We ran MS2 on TiHfSiGeO8 (space group #119) (remark: doubtful: it includes the strain energy of another functional's geometry) and found that its mixing energy relative to HfTiSi2O8 and HfTiGe2O8 in the I-4m2 structure is -2.400 meV atom⁻¹.